Computed values

- tetragonal Al2 In3 N5 in I-4m2: PBEsol conduction-band effective mass 0.09 m_0